DFT results

formula & symmetry & system & method & softest optical mode frequency at q = 0 (negative if unstable) [cm^-1] \\
\hline
Bi$_4$Se$_3$Te$_3$ & P2/m, monoclinic & - & PET-OMAD-S+D3(BJ) (machine-learned potential) & 40.61 \\
C & Fd-3m & -1% biaxial strain in the (111) plane & AIREBO (force field) & 1667 \\
MgLu$_2$TiO$_6$ & P4/mmm, tetragonal & - & PBEsol & -182.7 \\
BaSrHgAs$_2$ & P3m1, trigonal & - & PBEsol & 56.28 \\